* monoclinic TlICl4 in C2/c, monoclinic: r²SCAN ΔHf -0.64 eV/atom
* trigonal LiCuF4 in P-3, trigonal: r²SCAN site magnetic moment (max.) 1.15 μB, saturation magnetisation μ_0M_s 0.13 T
* K2PtBr4 in P4/mmm: r²SCAN volumetric mass density 4.13 g cm⁻³, decomposition energy (negative if stable) 12 meV per atom, cohesive energy (E_coh) 3.12 eV/atom
* Ca2CrRuO6 in P21/c: r2SCAN+rVV10 ΔHf -2.49 eV/atom
* orthorhombic CuMnFeO4 in Imma, orthorhombic: r2SCAN+U cell volume per atom 10.5 Å3/atom
* hexagonal CsFe2O3F in P6_322, hexagonal: PBE cell volume per atom 19.8 Å3/atom
* hexagonal YPtAs in P6_3/mmc, hexagonal: r²SCAN ΔHf -1.38 eV/atom
* monoclinic MgBe5N4 in P2/m, monoclinic: PBE ΔHf -1.00 eV/atom
* tetragonal Cs2LiFeO4 in I-4, tetragonal: r2SCAN+rVV10 (remark: the magnetic order is undecided) net spin moment 0.38 μB/atom
* trigonal Sr(OH)2 in P-3m1, trigonal: HSE06 theoretical direct gap Eg^dir 5.67 eV
* rhombohedral Bi2Te3 in R-3m, rhombohedral: r2SCAN+D4 ΔHf -0.27 eV/atom [observed: formation enthalpy = -77.4 kJ/mol (298 K)]
* triclinic Co2O2(OH)2·H2O in P1, triclinic: r2SCAN+rVV10 volumetric mass density 4.27 g cm⁻³, decomposition energy (negative if stable) 28 meV per atom, cohesive energy (E_coh) 4.25 eV/atom
* ordered chalcopyrite ZnSnP2: HSEsol ΔHf -0.25 eV/atom [observed: formation enthalpy = -86.6 kJ/mol]
* orthorhombic LiAlC in Pnma, orthorhombic: r2SCAN+rVV10 volumetric mass density 2.55 g cm⁻³, decomposition energy (negative if stable) -64 meV per atom, cohesive energy (E_coh) 4.59 eV/atom
* hexagonal SrBeSiO4 in P6_3, hexagonal: r²SCAN ΔHf -3.19 eV/atom
* trigonal RbBiAl2O6 in P312, trigonal: r2SCAN+rVV10 volumetric mass density 4.71 g cm⁻³, cohesive energy (E_coh) 5.04 eV/atom